## hexagonal ordered W₀.₅Mo₀.₅Se₂ (P6̄m2), Moᵢ× defect, 24-atom cell
MS1 results
remark: doubtful: the moment doesn't fit the electron count, so bands are partly filled on this k-mesh
net magnetic moment of the simulation cell (spin only): 0.822 Bohr magnetons
maximum atom-resolved spin moment: 0.443 Bohr magnetons